## PbCo4MnY12 (space group Immm)
r2SCAN results
cell volume per atom: 25.5 A^3/atom

## BaSi2As2 (space group P42mc)
r2SCAN results
cell volume per atom: 25.3 A^3/atom